## CsHClF [Ima2, orthorhombic], -1.5% biaxial strain parallel to (010), zero out-of-plane strain
GGA-PBEsol results
lowest optical phonon at the zone centre (negative if imaginary): 36.36 cm⁻¹
mean electronic relative permittivity: 2.420
long-wavelength refractive index (mean over directions): 1.556

## Ba<sub>3</sub>PbS<sub>4</sub> [Pm-3m, cubic]
GGA-PBEsol results
lowest optical phonon at the zone centre (negative if imaginary): -110.9 cm⁻¹

## CoPdGe<sub>2</sub> [P2<sub>1</sub>, monoclinic]
PET-OMat-S (machine-learned potential) results
lowest optical phonon at the zone centre (negative if imaginary): 75.55 cm⁻¹

## ScZnAlC<sub>2</sub> [P-4m2, tetragonal], pressure: 4 GPa
GGA-PBEsol results
lowest optical phonon at the zone centre (negative if imaginary): 91.86 cm⁻¹

## rutile titania [P4<sub>2</sub>/mnm, tetragonal]
r²SCAN results
remark: doubtful: two programs disagree under PBEsol
lowest optical phonon at the zone centre (negative if imaginary): 76.91 cm⁻¹

## PbTiO<sub>2</sub>Te [P4/mmm, tetragonal]
MACE-MPA-0+D3(BJ) (machine-learned potential) results
lowest optical phonon at the zone centre (negative if imaginary): -441.2 cm⁻¹

## Cd<sub>2</sub>ZnS<sub>2</sub>Se [I-4m2, tetragonal], biaxially strained by +1% in the (001) plane
r²SCAN results
lowest optical phonon at the zone centre (negative if imaginary): 43.59 cm⁻¹

## ordered Ta<sub>0.5</sub>Nb<sub>0.5</sub>P [Imm2, orthorhombic], +3% biaxial strain parallel to (100), zero out-of-plane strain
GGA-PBEsol results
lowest optical phonon at the zone centre (negative if imaginary): 148.9 cm⁻¹

## RuAg [P4/mmm, tetragonal], at the lattice parameters of RuIr
SevenNet-0 (machine-learned potential) results
lowest optical phonon at the zone centre (negative if imaginary): 167.8 cm⁻¹

## α-germanium monoselenide [Pnma, orthorhombic]
rVV10 results
lowest optical phonon at the zone centre (negative if imaginary): 23.26 cm⁻¹

## LuNi<sub>2</sub>Si<sub>2</sub> [I4/mmm, tetragonal], -3% biaxial strain parallel to (001), zero out-of-plane strain
r²SCAN results
lowest optical phonon at the zone centre (negative if imaginary): 162.3 cm⁻¹

## ScIn<sub>3</sub>O<sub>6</sub> [Cm, monoclinic]
GGA-PBEsol results
lowest optical phonon at the zone centre (negative if imaginary): 49.62 cm⁻¹
mean electronic relative permittivity: 4.810
long-wavelength refractive index (mean over directions): 2.193

## sodium arsenide (Na<sub>3</sub>As) [P6<sub>3</sub>/mmc, hexagonal]
PBEsol+D4 results
lowest optical phonon at the zone centre (negative if imaginary): 60.66 cm⁻¹

## GaBP<sub>2</sub> [P3m1, trigonal], biaxially strained by +1.6% in the (0001) plane
PBE+D3(BJ) results
lowest optical phonon at the zone centre (negative if imaginary): 112.6 cm⁻¹

## LiBiO3 [R-3c], on the lattice of LiNbO3
MACE-MPA-0 (machine-learned potential) results
lowest optical phonon at the zone centre (negative if imaginary): -247.0 cm⁻¹

## NbS2, sheet, +6% biaxial strain in its plane
GGA-PBE results
lowest optical phonon at the zone centre (negative if imaginary): 156.8 cm⁻¹

## Zr<sub>3</sub>GeO<sub>8</sub> [P2/m, monoclinic]
MACE-MPA-0 (machine-learned potential) results
lowest optical phonon at the zone centre (negative if imaginary): 49.97 cm⁻¹

## tantalum(IV) sulfide (TaS<sub>2</sub>), free-standing 2D crystal, at the lattice parameters of TaSe<sub>2</sub>
MACE-MPA-0 (machine-learned potential) results
lowest optical phonon at the zone centre (negative if imaginary): 144.6 cm⁻¹

## TiSi<sub>2</sub>O<sub>6</sub> [C222, orthorhombic], pressure: 4 GPa
GGA-PBEsol results
lowest optical phonon at the zone centre (negative if imaginary): -107.0 cm⁻¹

## graphite (carbon) [P6<sub>3</sub>/mmc, hexagonal], +2.25% shear deformation between [1-100] and [11-20]
rVV10 results
lowest optical phonon at the zone centre (negative if imaginary): 40.20 cm⁻¹

## Tl<sub>2</sub>Cd<sub>2</sub>CuO<sub>6</sub> [I4/mmm, tetragonal]
SevenNet-l3i5 (machine-learned potential) results
lowest optical phonon at the zone centre (negative if imaginary): -133.0 cm⁻¹

## Cd<sub>3</sub>SiO [Pm-3m, cubic]
SevenNet-l3i5 (machine-learned potential) results
lowest optical phonon at the zone centre (negative if imaginary): -79.91 cm⁻¹

## Ni<sub>2</sub>InSb [Immm, orthorhombic], pressure: 4 GPa
GGA-PBE results
lowest optical phonon at the zone centre (negative if imaginary): 81.60 cm⁻¹

## B2 IrAl [Pm-3m], -2% uniaxial strain along [111]
MACE-MPA-0 (machine-learned potential) results
lowest optical phonon at the zone centre (negative if imaginary): 250.7 cm⁻¹